Simulation summary

HgSe2 in P3121, no. 152
functional: r²SCAN+rVV10
enthalpy of formation: -0.12 eV per atom

Ga4Ge3SiSe4 in R-3m, no. 166
functional: r²SCAN+D4
enthalpy of formation: -0.45 eV per atom

Hf2SiSe in P63/mmc, no. 194
functional: PBEsol
enthalpy of formation: -0.80 eV per atom

Mg2OsTcO6 in R3, no. 146
functional: r²SCAN
enthalpy of formation: -1.94 eV per atom

Ba6IrAu in R3
functional: r²SCAN
enthalpy of formation: -0.36 eV per atom

Al5C3N in P63/mmc, no. 194
functional: r²SCAN+rVV10
enthalpy of formation: -0.50 eV per atom

LuBi3O6 in R3, no. 146
functional: HSEsol
enthalpy of formation: -1.75 eV per atom

Pb2S3 in C2/m, no. 12
functional: optB86b-vdW
enthalpy of formation: -0.36 eV per atom